antimony–cesium neutral-atom pair in isolation, lowest state found, referenced to the free atoms
functional: scalar-relativistic ωB97M-V
remark: not checked against measurements
interaction energy ΔE_int at 1.4 Å: 73.37 eV
interaction energy ΔE_int at 1.5 Å: 51.72 eV
interaction energy ΔE_int at 1.6 Å: 36.32 eV
interaction energy ΔE_int at 1.8 Å: 17.58 eV
interaction energy ΔE_int at 2 Å: 8.234 eV
interaction energy ΔE_int at 2.2 Å: 3.648 eV

scandium–platinum neutral-atom pair in isolation, lowest state found, referenced to the free atoms
functional: scalar-relativistic ωB97M-V
remark: not checked against measurements; lacks spin-orbit coupling, which matters here
interaction energy ΔE_int at 1.6 Å: 3.590 eV
interaction energy ΔE_int at 1.8 Å: -1.727 eV
interaction energy ΔE_int at 2 Å: -3.508 eV

an isolated pair of neutral Be and Cr atoms, lowest electronic state found, relative to the separate atoms
functional: scalar-relativistic r2SCAN
remark: not checked against measurements
interaction energy ΔE_int at 1.3 Å: 6.540 eV
interaction energy ΔE_int at 1.4 Å: 4.584 eV
interaction energy ΔE_int at 1.5 Å: 3.195 eV
interaction energy ΔE_int at 1.6 Å: 2.198 eV
interaction energy ΔE_int at 1.8 Å: 0.522 eV
interaction energy ΔE_int at 2 Å: -0.422 eV

neutral Co atom interacting with a second neutral Co atom in vacuum, lowest state found, referenced to the free atoms
functional: scalar-relativistic MP2
remark: not checked against measurements
interaction energy ΔE_int at 0.25 Å: 7823.4 eV
interaction energy ΔE_int at 0.3 Å: 5052.7 eV
interaction energy ΔE_int at 0.35 Å: 3443.0 eV
interaction energy ΔE_int at 0.4 Å: 2423.0 eV
interaction energy ΔE_int at 0.45 Å: 1659.0 eV
interaction energy ΔE_int at 0.5 Å: 1153.1 eV

an isolated pair of neutral Nb and Os atoms, lowest electronic state found, relative to the separate atoms
functional: scalar-relativistic r2SCAN
remark: not checked against measurements; lacks spin-orbit coupling, which matters here
interaction energy ΔE_int at 1.1 Å: 132.2 eV
interaction energy ΔE_int at 1.2 Å: 77.59 eV
interaction energy ΔE_int at 1.3 Å: 43.92 eV
interaction energy ΔE_int at 1.4 Å: 23.19 eV
interaction energy ΔE_int at 1.5 Å: 10.55 eV
interaction energy ΔE_int at 1.6 Å: 3.026 eV

an isolated pair of neutral Br and Hg atoms, lowest electronic state found, relative to the separate atoms
functional: scalar-relativistic r2SCAN
remark: not checked against measurements
interaction energy ΔE_int at 0.8 Å: 621.7 eV
interaction energy ΔE_int at 0.9 Å: 382.4 eV
interaction energy ΔE_int at 1 Å: 237.6 eV
interaction energy ΔE_int at 1.1 Å: 149.9 eV
interaction energy ΔE_int at 1.2 Å: 96.01 eV
interaction energy ΔE_int at 1.3 Å: 62.13 eV

neutral Rh atom interacting with a second neutral Rh atom in vacuum, lowest state found, referenced to the free atoms
functional: scalar-relativistic r2SCAN
remark: not checked against measurements
interaction energy ΔE_int at 1.4 Å: 25.35 eV
interaction energy ΔE_int at 1.5 Å: 14.17 eV
interaction energy ΔE_int at 1.6 Å: 7.071 eV
interaction energy ΔE_int at 1.8 Å: 0.316 eV
interaction energy ΔE_int at 2 Å: -1.970 eV
interaction energy ΔE_int at 2.2 Å: -2.475 eV

phosphorus–cobalt neutral-atom pair in isolation, lowest state found, referenced to the free atoms
functional: scalar-relativistic LDA
remark: not checked against measurements
interaction energy ΔE_int at 1.1 Å: 29.11 eV
interaction energy ΔE_int at 1.2 Å: 16.44 eV
interaction energy ΔE_int at 1.3 Å: 8.166 eV
interaction energy ΔE_int at 1.4 Å: 2.906 eV
interaction energy ΔE_int at 1.5 Å: -0.393 eV
interaction energy ΔE_int at 1.6 Å: -2.365 eV

silver–platinum neutral-atom pair in isolation, lowest state found, referenced to the free atoms
functional: scalar-relativistic CCSD(T)
remark: not checked against measurements; lacks spin-orbit coupling, which matters here
interaction energy ΔE_int at 1.1 Å: 179.6 eV
interaction energy ΔE_int at 1.2 Å: 116.1 eV
interaction energy ΔE_int at 1.3 Å: 74.88 eV
interaction energy ΔE_int at 1.4 Å: 47.76 eV
interaction energy ΔE_int at 1.5 Å: 30.27 eV
interaction energy ΔE_int at 1.6 Å: 18.75 eV

helium–fluorine neutral-atom pair in isolation, lowest state found, referenced to the free atoms
functional: scalar-relativistic r2SCAN
remark: not checked against measurements
interaction energy ΔE_int at 2 Å: 0.048 eV
interaction energy ΔE_int at 2.2 Å: 0.015 eV

an isolated pair of neutral B and Ir atoms, lowest electronic state found, relative to the separate atoms
functional: scalar-relativistic r2SCAN
remark: not checked against measurements
interaction energy ΔE_int at 0.2 Å: 6119.8 eV
interaction energy ΔE_int at 0.25 Å: 3744.1 eV
interaction energy ΔE_int at 0.3 Å: 2451.1 eV
interaction energy ΔE_int at 0.35 Å: 1661.4 eV
interaction energy ΔE_int at 0.4 Å: 1153.5 eV
interaction energy ΔE_int at 0.45 Å: 820.9 eV

argon–iron neutral-atom pair in isolation, lowest state found, referenced to the free atoms
functional: scalar-relativistic MP2
remark: not checked against measurements
interaction energy ΔE_int at 1.1 Å: 43.59 eV
interaction energy ΔE_int at 1.2 Å: 29.03 eV
interaction energy ΔE_int at 1.4 Å: 13.03 eV
interaction energy ΔE_int at 1.6 Å: 6.365 eV
interaction energy ΔE_int at 1.8 Å: 3.234 eV
interaction energy ΔE_int at 2 Å: 1.780 eV

manganese–rhenium neutral-atom pair in isolation, lowest state found, referenced to the free atoms
functional: scalar-relativistic ωB97M-V
remark: not checked against measurements
interaction energy ΔE_int at 0.7 Å: 687.7 eV
interaction energy ΔE_int at 0.8 Å: 382.6 eV
interaction energy ΔE_int at 0.9 Å: 219.0 eV

an isolated pair of neutral Mg and Y atoms, lowest electronic state found, relative to the separate atoms
functional: scalar-relativistic LDA
remark: not checked against measurements
interaction energy ΔE_int at 1.1 Å: 66.93 eV
interaction energy ΔE_int at 1.2 Å: 46.49 eV
interaction energy ΔE_int at 1.3 Å: 32.15 eV
interaction energy ΔE_int at 1.4 Å: 22.44 eV
interaction energy ΔE_int at 1.5 Å: 15.72 eV
interaction energy ΔE_int at 1.6 Å: 11.20 eV

sulfur–titanium neutral-atom pair in isolation, lowest state found, referenced to the free atoms
functional: scalar-relativistic PBE0
remark: not checked against measurements
interaction energy ΔE_int at 0.15 Å: 12023.6 eV
interaction energy ΔE_int at 0.2 Å: 6896.4 eV
interaction energy ΔE_int at 0.25 Å: 4414.2 eV
interaction energy ΔE_int at 0.3 Å: 2965.5 eV
interaction energy ΔE_int at 0.35 Å: 2021.8 eV
interaction energy ΔE_int at 0.4 Å: 1425.7 eV

silicon–thallium neutral-atom pair in isolation, lowest state found, referenced to the free atoms
functional: scalar-relativistic PBE0
remark: not checked against measurements; lacks spin-orbit coupling, which matters here
interaction energy ΔE_int at 1 Å: 136.2 eV
interaction energy ΔE_int at 1.1 Å: 86.94 eV
interaction energy ΔE_int at 1.2 Å: 56.43 eV
interaction energy ΔE_int at 1.3 Å: 36.99 eV
interaction energy ΔE_int at 1.4 Å: 24.26 eV
interaction energy ΔE_int at 1.5 Å: 15.74 eV

neutral V atom interacting with a second neutral V atom in vacuum, lowest state found, referenced to the free atoms
functional: scalar-relativistic r2SCAN
remark: not checked against measurements; r2SCAN's free V atom has a configuration that isn't the lowest in CCSD(T)
interaction energy ΔE_int at 1.4 Å: 1.574 eV
interaction energy ΔE_int at 1.5 Å: -0.638 eV
interaction energy ΔE_int at 1.6 Å: -1.420 eV

rubidium–niobium neutral-atom pair in isolation, lowest state found, referenced to the free atoms
functional: scalar-relativistic LDA
remark: not checked against measurements
interaction energy ΔE_int at 0.7 Å: 741.8 eV
interaction energy ΔE_int at 0.8 Å: 467.8 eV
interaction energy ΔE_int at 0.9 Å: 302.1 eV
interaction energy ΔE_int at 1 Å: 196.8 eV
interaction energy ΔE_int at 1.1 Å: 129.6 eV
interaction energy ΔE_int at 1.2 Å: 85.79 eV

silicon–antimony neutral-atom pair in isolation, lowest state found, referenced to the free atoms
functional: scalar-relativistic r2SCAN
remark: not checked against measurements
interaction energy ΔE_int at 0.25 Å: 7650.7 eV
interaction energy ΔE_int at 0.3 Å: 5101.9 eV
interaction energy ΔE_int at 0.35 Å: 3541.3 eV
interaction energy ΔE_int at 0.45 Å: 1802.3 eV
interaction energy ΔE_int at 0.5 Å: 1335.5 eV
interaction energy ΔE_int at 0.6 Å: 788.2 eV

cadmium–cesium neutral-atom pair in isolation, lowest state found, referenced to the free atoms
functional: scalar-relativistic CCSD(T)
remark: not checked against measurements
interaction energy ΔE_int at 1.6 Å: 29.74 eV
interaction energy ΔE_int at 1.8 Å: 15.65 eV
interaction energy ΔE_int at 2 Å: 8.706 eV
interaction energy ΔE_int at 2.2 Å: 5.094 eV
interaction energy ΔE_int at 2.4 Å: 3.105 eV
interaction energy ΔE_int at 2.6 Å: 1.965 eV

selenium–rhenium neutral-atom pair in isolation, lowest state found, referenced to the free atoms
functional: scalar-relativistic r2SCAN
remark: not checked against measurements
interaction energy ΔE_int at 0.35 Å: 8728.1 eV
interaction energy ΔE_int at 0.4 Å: 5957.7 eV
interaction energy ΔE_int at 0.45 Å: 4200.1 eV
interaction energy ΔE_int at 0.5 Å: 3012.4 eV
interaction energy ΔE_int at 0.6 Å: 1573.7 eV
interaction energy ΔE_int at 0.7 Å: 873.8 eV

rubidium–indium neutral-atom pair in isolation, lowest state found, referenced to the free atoms
functional: scalar-relativistic ωB97M-V
remark: not checked against measurements
interaction energy ΔE_int at 0.3 Å: 10742.9 eV
interaction energy ΔE_int at 0.35 Å: 7333.3 eV
interaction energy ΔE_int at 0.4 Å: 5160.3 eV
interaction energy ΔE_int at 0.45 Å: 3638.4 eV
interaction energy ΔE_int at 0.5 Å: 2646.7 eV
interaction energy ΔE_int at 0.6 Å: 1516.0 eV

an isolated pair of neutral Sr and Sb atoms, lowest electronic state found, relative to the separate atoms
functional: scalar-relativistic LDA
remark: not checked against measurements
interaction energy ΔE_int at 1.3 Å: 75.04 eV
interaction energy ΔE_int at 1.4 Å: 51.38 eV
interaction energy ΔE_int at 1.5 Å: 35.09 eV
interaction energy ΔE_int at 1.6 Å: 23.90 eV
interaction energy ΔE_int at 1.8 Å: 10.88 eV
interaction energy ΔE_int at 2 Å: 4.411 eV

zinc–tin neutral-atom pair in isolation, lowest state found, referenced to the free atoms
functional: scalar-relativistic MP2
remark: not checked against measurements
interaction energy ΔE_int at 0.8 Å: 430.4 eV
interaction energy ΔE_int at 0.9 Å: 271.7 eV
interaction energy ΔE_int at 1 Å: 169.1 eV
interaction energy ΔE_int at 1.1 Å: 105.0 eV
interaction energy ΔE_int at 1.2 Å: 66.06 eV
interaction energy ΔE_int at 1.3 Å: 42.03 eV

rubidium–mercury neutral-atom pair in isolation, lowest state found, referenced to the free atoms
functional: scalar-relativistic LDA
remark: not checked against measurements
interaction energy ΔE_int at 2.4 Å: 1.705 eV
interaction energy ΔE_int at 2.6 Å: 0.795 eV
interaction energy ΔE_int at 2.8 Å: 0.286 eV
interaction energy ΔE_int at 3 Å: 0.010 eV
interaction energy ΔE_int at 3.25 Å: -0.152 eV
interaction energy ΔE_int at 3.5 Å: -0.207 eV

manganese–antimony neutral-atom pair in isolation, lowest state found, referenced to the free atoms
functional: scalar-relativistic CCSD(T)
remark: not checked against measurements
interaction energy ΔE_int at 1.4 Å: 31.53 eV
interaction energy ΔE_int at 1.5 Å: 20.90 eV
interaction energy ΔE_int at 1.6 Å: 13.90 eV
interaction energy ΔE_int at 1.8 Å: 5.627 eV
interaction energy ΔE_int at 2 Å: 1.845 eV
interaction energy ΔE_int at 2.2 Å: 0.250 eV

an isolated pair of neutral Ca and Y atoms, lowest electronic state found, relative to the separate atoms
functional: scalar-relativistic ωB97M-V
remark: not checked against measurements
interaction energy ΔE_int at 0.6 Å: 814.8 eV
interaction energy ΔE_int at 0.7 Å: 507.8 eV
interaction energy ΔE_int at 0.8 Å: 324.3 eV
interaction energy ΔE_int at 0.9 Å: 208.7 eV
interaction energy ΔE_int at 1 Å: 137.6 eV
interaction energy ΔE_int at 1.1 Å: 93.07 eV

zinc–tungsten neutral-atom pair in isolation, lowest state found, referenced to the free atoms
functional: scalar-relativistic PBE0
remark: not checked against measurements; lacks spin-orbit coupling, which matters here
interaction energy ΔE_int at 1.6 Å: 12.60 eV
interaction energy ΔE_int at 1.8 Å: 5.343 eV
interaction energy ΔE_int at 2 Å: 1.849 eV
interaction energy ΔE_int at 2.2 Å: 0.257 eV
interaction energy ΔE_int at 2.4 Å: -0.391 eV

carbon–osmium neutral-atom pair in isolation, lowest state found, referenced to the free atoms
functional: scalar-relativistic MP2
remark: not checked against measurements; lacks spin-orbit coupling, which matters here
interaction energy ΔE_int at 1.4 Å: -4.666 eV
interaction energy ΔE_int at 1.5 Å: -6.550 eV

magnesium–chromium neutral-atom pair in isolation, lowest state found, referenced to the free atoms
functional: scalar-relativistic Hartree-Fock
remark: not checked against measurements
interaction energy ΔE_int at 1.6 Å: 7.801 eV
interaction energy ΔE_int at 1.8 Å: 4.463 eV
interaction energy ΔE_int at 2 Å: 2.583 eV
interaction energy ΔE_int at 2.2 Å: 1.464 eV
interaction energy ΔE_int at 2.4 Å: 0.796 eV
interaction energy ΔE_int at 2.6 Å: 0.409 eV

an isolated pair of neutral He and W atoms, lowest electronic state found, relative to the separate atoms
functional: scalar-relativistic PBE0
remark: not checked against measurements
interaction energy ΔE_int at 0.35 Å: 673.1 eV
interaction energy ΔE_int at 0.4 Å: 476.3 eV
interaction energy ΔE_int at 0.45 Å: 343.9 eV
interaction energy ΔE_int at 0.5 Å: 252.6 eV

lutetium–gold neutral-atom pair in isolation, lowest state found, referenced to the free atoms
functional: scalar-relativistic PBE0
remark: not checked against measurements
interaction energy ΔE_int at 0.45 Å: 7432.7 eV
interaction energy ΔE_int at 0.5 Å: 5229.3 eV
interaction energy ΔE_int at 0.6 Å: 2646.1 eV
interaction energy ΔE_int at 0.7 Å: 1441.5 eV
interaction energy ΔE_int at 0.8 Å: 820.8 eV
interaction energy ΔE_int at 0.9 Å: 481.4 eV